First-principles data

rhombohedral CuPt [R-3m, #166] by r2SCAN => calculated energy gap 0.00 eV
AlB4P5 [R3m] by PBEsol => atomic volume 13.0 A^3/atom